Computed values

Formula	System	Method	Remark	Result
am-In2O3	O atom (neighbours In at 2.06 Å (which has 4 O), In at 2.10 Å (5 O), In at 2.21 Å (6 O); 2.65 Å from the defect) at an O vacancy (charge +2; the missing O was bonded to 3 In; nearest metals In at 2.1 Å, In at 2.2 Å, In at 2.5 Å, In at 3.4 Å and In at 3.8 Å)	r2SCAN with a full core hole	such values missed their lab check; a learned potential made the glass	O K-edge NEXAFS onset shift referenced to the same atom without the defect -0.60 eV; shift of the intensity-weighted mean energy of the O K-edge absorption vs. the same atom with the defect absent 0.06 eV
a-InGaO (In:Ga = 1:1)	O atom (neighbours Ga at 1.86 Å (which has 4 O), In at 2.12 Å (5 O), In at 2.14 Å (5 O); 2.19 Å from the defect) at an O vacancy (charge +2; the missing O was bonded to 1 In and 2 Ga; nearest metals Ga at 1.8 Å, Ga at 2.3 Å, In at 2.5 Å, In at 3.1 Å and In at 3.4 Å)	LAK with a full core hole on r2SCAN geometries	such values missed their lab check; a learned potential made the glass	O K-edge NEXAFS onset shift referenced to the same atom without the defect 0.54 eV; shift of the intensity-weighted mean energy of the O K-edge absorption vs. the same atom with the defect absent 0.02 eV
a-InGaZnO4 at a low density of 4.75 g/cm³	O atom (of a hydroxyl; neighbours Ga at 1.97 Å (which has 4 O), In at 2.14 Å (5 O), Zn at 2.47 Å (4 O); H at 0.981 Å; 0.98 Å from the defect) at interstitial H (charge +1; as a hydroxyl; nearest metals Ga at 2.4 Å, In at 2.7 Å, Zn at 2.9 Å, In at 2.9 Å and Zn at 3.2 Å)	LAK with a full core hole on r2SCAN geometries	such values missed their lab check; a learned potential made the glass	O K-edge NEXAFS onset shift referenced to the same atom without the defect 2.63 eV; shift of the intensity-weighted mean energy of the O K-edge absorption vs. the same atom with the defect absent 0.90 eV
a-GaZnO (Ga:Zn = 5:1)	O atom (neighbours Ga at 1.91 Å (which has 4 O), Zn at 2.03 Å (4 O), Ga at 2.13 Å (5 O), Ga at 2.21 Å (5 O); 3.1 Å from the defect) at an O vacancy (charge +2; the missing O was bonded to 2 Ga and 1 Zn; nearest metals Zn at 2.2 Å, Ga at 2.4 Å, Ga at 2.9 Å, Zn at 3.3 Å and Ga at 3.3 Å)	r2SCAN with a full core hole	such values missed their lab check; a learned potential made the glass; includes a lasting rearrangement of the glass	O K-edge NEXAFS onset shift referenced to the same atom without the defect -0.06 eV; shift of the intensity-weighted mean energy of the O K-edge absorption vs. the same atom with the defect absent -0.24 eV
amorphous In-Ga oxide (In:Ga = 1:5)	O atom (of a hydroxyl; neighbours Ga at 2.00 Å (which has 5 O), In at 2.23 Å (6 O), Ga at 2.26 Å (6 O); H at 0.981 Å; 0.98 Å from the defect) at interstitial H (charge +1; as a hydroxyl; nearest metals Ga at 2.4 Å, Ga at 2.6 Å, Ga at 2.7 Å, In at 2.8 Å and In at 2.9 Å)	r2SCAN with half a core hole	such values missed their lab check; a learned potential made the glass	O K-edge NEXAFS onset shift referenced to the same atom without the defect 1.86 eV; shift of the intensity-weighted mean energy of the O K-edge absorption vs. the same atom with the defect absent 1.09 eV
a-InGaO (In:Ga = 3:1)	O atom (neighbours Ga at 1.87 Å (which has 4 O), Ga at 1.94 Å (3 O), In at 2.21 Å (6 O); 3.27 Å from the defect) at an O vacancy (charge 0; the missing O was bonded to 2 In and 2 Ga; nearest metals Ga at 1.5 Å, Ga at 1.7 Å, In at 2.5 Å, In at 2.7 Å and In at 3.6 Å)	r2SCAN with half a core hole	such values missed their lab check; a learned potential made the glass	O K-edge NEXAFS onset shift referenced to the same atom without the defect -0.32 eV; shift of the intensity-weighted mean energy of the O K-edge absorption vs. the same atom with the defect absent 0.00 eV
In-Ga-Zn oxide (amorphous, 1:4:1 metal atomic ratio)	O atom (neighbours Ga at 1.86 Å (which has 4 O), Ga at 1.96 Å (3 O), In at 2.14 Å (6 O); 2.28 Å from the defect) at an O vacancy (charge 0; the missing O was bonded to 3 Ga; nearest metals Ga at 1.2 Å, Ga at 1.7 Å, Ga at 3.0 Å, Zn at 3.1 Å and Ga at 3.5 Å)	r2SCAN with half a core hole	such values missed their lab check; a learned potential made the glass	O K-edge NEXAFS onset shift referenced to the same atom without the defect 0.08 eV; shift of the intensity-weighted mean energy of the O K-edge absorption vs. the same atom with the defect absent -0.38 eV
a-GaZnO (Ga:Zn = 1:1)	O atom (neighbours Ga at 1.82 Å (which has 4 O), Ga at 1.90 Å (3 O), Zn at 1.96 Å (4 O); 3.5 Å from the defect) at an O vacancy (charge 0; the missing O was bonded to 3 Ga; nearest metals Ga at 1.5 Å, Ga at 1.9 Å, Ga at 2.1 Å, Zn at 3.2 Å and Zn at 3.6 Å)	r2SCAN with half a core hole	such values missed their lab check; a learned potential made the glass; includes a lasting rearrangement of the glass	O K-edge NEXAFS onset shift referenced to the same atom without the defect -0.55 eV; shift of the intensity-weighted mean energy of the O K-edge absorption vs. the same atom with the defect absent -0.07 eV
amorphous In-Zn oxide (In:Zn = 5:1)	O atom (neighbours Zn at 1.89 Å (which has 4 O), In at 2.07 Å (5 O), In at 2.14 Å (5 O), In at 2.34 Å (4 O); 2.79 Å from the defect) at an O vacancy (charge 0; the missing O was bonded to 3 In; nearest metals In at 1.5 Å, In at 1.9 Å, In at 2.7 Å, In at 2.8 Å and Zn at 2.9 Å)	LAK with a full core hole on r2SCAN geometries	such values missed their lab check; a learned potential made the glass	O K-edge NEXAFS onset shift referenced to the same atom without the defect -0.22 eV; shift of the intensity-weighted mean energy of the O K-edge absorption vs. the same atom with the defect absent 0.02 eV
In-Ga-Zn oxide (amorphous, 3:2:1 metal atomic ratio)	O atom (neighbours Ga at 1.83 Å (which has 4 O), Zn at 2.00 Å (5 O), In at 2.38 Å (6 O), In at 2.38 Å (5 O); 2.33 Å from the defect) at an O vacancy (charge +2; the missing O was bonded to 1 In, 1 Ga and 2 Zn; nearest metals Ga at 2.3 Å, Zn at 2.3 Å, Zn at 2.5 Å, In at 2.6 Å and Zn at 3.1 Å)	LAK with a full core hole on r2SCAN geometries	such values missed their lab check; a learned potential made the glass	O K-edge NEXAFS onset shift referenced to the same atom without the defect 0.02 eV; shift of the intensity-weighted mean energy of the O K-edge absorption vs. the same atom with the defect absent -0.38 eV
amorphous In-Ga-Zn oxide (In:Ga:Zn = 1:1:4)	O atom (neighbours Zn at 1.92 Å (which has 4 O), Zn at 2.04 Å (4 O), Ga at 2.08 Å (4 O), In at 2.12 Å (5 O); 2.49 Å from the defect) at an O vacancy (charge 0; the missing O was bonded to 2 Ga and 2 Zn; nearest metals Ga at 1.5 Å, Ga at 1.6 Å, Zn at 2.5 Å, Zn at 2.8 Å and Zn at 3.3 Å)	r2SCAN with a full core hole	such values missed their lab check; a learned potential made the glass; includes a lasting rearrangement of the glass	O K-edge NEXAFS onset shift referenced to the same atom without the defect -0.23 eV; shift of the intensity-weighted mean energy of the O K-edge absorption vs. the same atom with the defect absent -0.11 eV
amorphous In-Ga-Zn oxide (In:Ga:Zn = 2:1:3)	O atom (neighbours Ga at 1.91 Å (which has 4 O), Zn at 1.96 Å (4 O), Zn at 2.04 Å (4 O), Zn at 2.07 Å (4 O); 2.21 Å from the defect) at an O vacancy (charge +2; the missing O was bonded to 2 Ga and 2 Zn; nearest metals Ga at 2.1 Å, Zn at 2.2 Å, Zn at 2.4 Å, Ga at 2.4 Å and Zn at 3.2 Å)	r2SCAN with a full core hole	such values missed their lab check; a learned potential made the glass	O K-edge NEXAFS onset shift referenced to the same atom without the defect 0.17 eV; shift of the intensity-weighted mean energy of the O K-edge absorption vs. the same atom with the defect absent 0.21 eV
amorphous In-Ga-Zn oxide (In:Ga:Zn = 2:3:1)	O atom (of those within 4 Å) whose 1s level changes most at an O vacancy (charge +2)	r2SCAN with a full core hole	such values missed their lab check; a learned potential made the glass; some sites include a lasting rearrangement of the glass	shift of the O K-edge absorption threshold with respect to the same atom in the absence of the defect, maximum across 36 sites 0.96 eV; spread (1 s.d.) of the X-ray absorption onset shift at the oxygen K edge among 36 sites 0.48 eV; chemical shift of the O K-edge NEXAFS onset from the same atom's defect-free value, mean across the 8 sites with 2 In and 1 Ga in the first coordination shell -0.25 eV; mean change in the O K-edge absorption threshold of each atom on introducing the defect, over the 5 O atoms bonded to 2 In, 1 Ga and 1 Zn 0.15 eV; chemical shift of the O K-edge NEXAFS onset from the same atom's defect-free value, mean across the 7 sites with 1 In and 2 Ga in the first coordination shell 0.19 eV; mean change in the O K-edge absorption threshold of each atom on introducing the defect, over the 4 O atoms bonded to 1 In, 2 Ga and 1 Zn 0.08 eV
a-InGaO (In:Ga = 2:1)	O atom (of a hydroxyl; neighbours In at 2.09 Å (which has 7 O), In at 2.19 Å (6 O), In at 2.36 Å (6 O); H at 1.006 Å; 1.01 Å from the defect) at interstitial H (charge +1; as a hydroxyl; nearest metals In at 2.3 Å, In at 2.5 Å, In at 2.8 Å, In at 2.8 Å and In at 2.8 Å)	r2SCAN with half a core hole	such values missed their lab check; a learned potential made the glass	O K-edge NEXAFS onset shift referenced to the same atom without the defect 2.18 eV; shift of the intensity-weighted mean energy of the O K-edge absorption vs. the same atom with the defect absent 1.95 eV
In-Ga-Zn oxide (amorphous, 10:1:1 metal atomic ratio)	O atom (of those within 4 Å) whose 1s level changes most at an O vacancy (charge +2)	r2SCAN with half a core hole	such values missed their lab check; a learned potential made the glass; some sites aren't minima in HSE06; some sites include a lasting rearrangement of the glass	shift of the O K-edge absorption threshold with respect to the same atom in the absence of the defect, maximum across 33 sites 0.28 eV; spread (1 s.d.) of the X-ray absorption onset shift at the oxygen K edge among 33 sites 0.37 eV; mean change in the O K-edge absorption threshold of each atom on introducing the defect, over the 3 O atoms bonded to 2 In, 1 Ga and 1 Zn -0.21 eV; per-atom defect-induced shift of the O K-edge onset, averaged over the 6 O sites coordinated by 3 In -0.29 eV; chemical shift of the O K-edge NEXAFS onset from the same atom's defect-free value, mean across the 8 sites with 3 In and 1 Zn in the first coordination shell -0.18 eV; per-atom defect-induced shift of the O K-edge onset, averaged over the 10 O sites coordinated by 4 In -0.15 eV
a-GaZnO (Ga:Zn = 2:1)	O atom (of a hydroxyl; neighbours Ga at 1.87 Å (which has 5 O), Ga at 1.98 Å (5 O); H at 0.980 Å; 0.98 Å from the defect) at interstitial H (charge +1; as a hydroxyl; nearest metals Ga at 2.4 Å, Zn at 2.5 Å, Ga at 2.6 Å, Ga at 3.0 Å and Ga at 3.1 Å)	r2SCAN with half a core hole	such values missed their lab check; a learned potential made the glass	O K-edge NEXAFS onset shift referenced to the same atom without the defect 1.85 eV; shift of the intensity-weighted mean energy of the O K-edge absorption vs. the same atom with the defect absent 1.32 eV
In-Ga-Zn oxide (amorphous, 3:1:1 metal atomic ratio)	O atom (of a hydroxyl; neighbours Zn at 1.94 Å (which has 4 O), In at 2.29 Å (5 O), In at 2.33 Å (6 O); H at 0.969 Å; 0.97 Å from the defect) at interstitial H (charge +1; as a hydroxyl; nearest metals Zn at 2.3 Å, Zn at 2.5 Å, In at 2.6 Å, In at 2.8 Å and In at 2.8 Å)	r2SCAN with a full core hole	such values missed their lab check; a learned potential made the glass; includes a lasting rearrangement of the glass	O K-edge NEXAFS onset shift referenced to the same atom without the defect 1.25 eV; shift of the intensity-weighted mean energy of the O K-edge absorption vs. the same atom with the defect absent 1.09 eV
a-InZnO (In:Zn = 1:2)	O atom (neighbours Zn at 2.07 Å (which has 3 O), Zn at 2.07 Å (4 O), Zn at 2.11 Å (5 O), Zn at 2.13 Å (5 O), Zn at 2.32 Å (5 O); 2.67 Å from the defect) at an O vacancy (charge 0; the missing O was bonded to 4 Zn; nearest metals Zn at 1.4 Å, Zn at 1.6 Å, Zn at 1.7 Å, Zn at 2.3 Å and Zn at 3.1 Å)	r2SCAN with half a core hole	such values missed their lab check; a learned potential made the glass	O K-edge NEXAFS onset shift referenced to the same atom without the defect -0.48 eV; shift of the intensity-weighted mean energy of the O K-edge absorption vs. the same atom with the defect absent -0.09 eV
amorphous In-Zn oxide (In:Zn = 1:5)	O atom (neighbours Zn at 1.96 Å (which has 4 O), Zn at 1.98 Å (4 O), Zn at 2.13 Å (4 O), In at 2.17 Å (5 O); 2.84 Å from the defect) at an O vacancy (charge 0; the missing O was bonded to 4 Zn; nearest metals Zn at 1.7 Å, Zn at 1.9 Å, Zn at 2.1 Å, Zn at 2.8 Å and Zn at 2.9 Å)	r2SCAN with half a core hole	such values missed their lab check; a learned potential made the glass; it may ionize in a larger cell	O K-edge NEXAFS onset shift referenced to the same atom without the defect 0.33 eV; shift of the intensity-weighted mean energy of the O K-edge absorption vs. the same atom with the defect absent -0.07 eV
In-Ga-Zn oxide (amorphous, 1:2:1 metal atomic ratio)	O atom (neighbours Ga at 1.81 Å (which has 4 O), Zn at 1.83 Å (3 O), Zn at 1.96 Å (4 O); 2.87 Å from the defect) at an O vacancy (charge +2; the missing O was bonded to 1 In, 1 Ga and 1 Zn; nearest metals Zn at 2.4 Å, Ga at 2.8 Å, In at 2.9 Å, Ga at 3.1 Å and Ga at 3.2 Å)	LAK with a full core hole on r2SCAN geometries	such values missed their lab check; a learned potential made the glass	O K-edge NEXAFS onset shift referenced to the same atom without the defect -0.31 eV; shift of the intensity-weighted mean energy of the O K-edge absorption vs. the same atom with the defect absent -0.18 eV
In-Ga-Zn oxide (amorphous, 4:2:3 metal atomic ratio)	hydroxyl's O at interstitial H (charge +1)	LAK with a full core hole on r2SCAN geometries	such values missed their lab check; a learned potential made the glass; some sites aren't minima in HSE06; some sites include a lasting rearrangement of the glass	chemical shift of the O K-edge NEXAFS onset from the same atom's defect-free value, mean across the 6 sites with 2 In and 1 Zn in the first coordination shell 1.93 eV; per-atom defect-induced shift of the O K-edge onset, averaged over the 4 O sites coordinated by 3 In 2.13 eV; ⟨ΔE_centroid⟩ (O K-edge XAS, same atom with defect minus without, mean over 24 sites) 0.96 eV; O K-edge absorption centroid shift relative to the same atom without the defect, minimum over 24 sites 0.46 eV; shift in the centre of gravity of the O K-edge absorption with respect to the same atom in the absence of the defect, maximum across 24 sites 1.47 eV
a-InZnO (In:Zn = 2:1)	O atom (neighbours Zn at 1.83 Å (which has 3 O), Zn at 1.97 Å (5 O), In at 2.04 Å (4 O); 2.59 Å from the defect) at an O vacancy (charge +2; the missing O was bonded to 1 In and 3 Zn; nearest metals Zn at 1.9 Å, Zn at 2.3 Å, Zn at 2.4 Å, In at 2.5 Å and In at 3.3 Å)	r2SCAN with a full core hole	such values missed their lab check; a learned potential made the glass	O K-edge NEXAFS onset shift referenced to the same atom without the defect 0.15 eV; shift of the intensity-weighted mean energy of the O K-edge absorption vs. the same atom with the defect absent -0.29 eV
a-InGaO (In:Ga = 1:2)	O atom (neighbours Ga at 1.87 Å (which has 4 O), In at 2.11 Å (5 O), In at 2.19 Å (6 O); 2.53 Å from the defect) at an O vacancy (charge +2; the missing O was bonded to 3 Ga; nearest metals Ga at 1.9 Å, Ga at 2.2 Å, Ga at 2.6 Å, In at 2.8 Å and Ga at 3.1 Å)	r2SCAN with a full core hole	such values missed their lab check; a learned potential made the glass; includes a lasting rearrangement of the glass	O K-edge NEXAFS onset shift referenced to the same atom without the defect 0.00 eV; shift of the intensity-weighted mean energy of the O K-edge absorption vs. the same atom with the defect absent -0.32 eV
a-GaZnO (Ga:Zn = 1:2)	O atom (of a hydroxyl; neighbours Zn at 2.06 Å (which has 4 O), Zn at 2.21 Å (4 O), Zn at 2.30 Å (5 O); H at 0.973 Å; 0.97 Å from the defect) at interstitial H (charge +1; as a hydroxyl; nearest metals Zn at 2.5 Å, Zn at 2.5 Å, Zn at 2.7 Å, Zn at 2.9 Å and Zn at 3.2 Å)	r2SCAN with a full core hole	such values missed their lab check; a learned potential made the glass; includes a lasting rearrangement of the glass	O K-edge NEXAFS onset shift referenced to the same atom without the defect 1.59 eV; shift of the intensity-weighted mean energy of the O K-edge absorption vs. the same atom with the defect absent 0.53 eV